Calculated properties

formula & symmetry & system & method & remark & result \\
\hline
Cd1 Hf1 Sc4 & P4/mmm, No. 123 & - & PET-OMat-S (machine-learned potential) & without LO-TO splitting & ω$_{max}$(Γ) 194 cm^-1 \\
In3Al3N2Sb4 & P3m1 & - & HSE06 & - & V/N 25.0 Å3/atom \\
In1 K1 Mo1 O8 W1 & P3m1, No. 156 & - & HSE06 & doubtful: it includes the strain energy of another functional's geometry & mixing energy relative to KInMo$_{2}$O$_{8}$ and KInW$_{2}$O$_{8}$ in the P$\bar{3}$m1 structure 0.124 meV/atom \\
Cd1 S1 Se1 Zn1 & P$\bar{4}$m2, No. 115 & - & N12 & - & E$_{f}$ -0.60 eV per atom \\
Hf1 S2 Sn1 Te2 & P3m1, No. 156 & +3% [11$\bar{2}$0] uniaxial strain, lateral dimensions fixed & r²SCAN+D3(BJ) & - & near-Fermi-level density of states (DOS, window half-width ≈ 0.2 eV) 0.155 states/eV per atom; strain-induced change in total energy 6.780 meV/atom; applied uniaxial stress (σ > 0 for tension) 2.577 GPa \\
Ge & R$\bar{3}$m, No. 166 & - & MACE-MPA-0 (machine-learned potential) & doubtful & maximum zone-centre phonon frequency ω$_{max}$ of the modelled cell 155.3 cm^-1 \\
Au1 Sb1 & Cmcm, No. 63 & - & r²SCAN & - & V/N 24.9 Å3/atom \\
Bi2 Br1 La1 O4 & P4/mmm, No. 123 & - & HSE06 & - & V/N 18.5 Å3/atom \\
I2 Li4 O1 & I4/mmm, No. 139 & - & LDA & - & V/N 16.9 Å3/atom \\
As1 Ga3 N2 & Cmc2$_{1}$, No. 36 & - & r²SCAN & - & E$_{f}$ -0.40 eV per atom \\
L12 MnPt$_{3}$ & - & (110) biaxial strain, ε = -0.8% & r²SCAN & - & density 17.95 g/cc; mean NN distance 2.742 Å; min. Pt–1NN distance 2.742 Å; largest Pt–ligand distance in the first coordination shell 2.785 Å; (110) out-of-plane strain 0.736 % \\
As1 Au1 Sb1 & P3m1, No. 156 & - & HSE06 & - & E$_{f}$ 0.06 eV per atom \\